First-principles data

Compound; Space group; System; Method; Remark; Electron band mass [m₀]
C₁₀H₈I₂N₂Pt; C2/c, #15; under an applied pressure of 4 GPa; optB88-vdW; doubtful; 2.50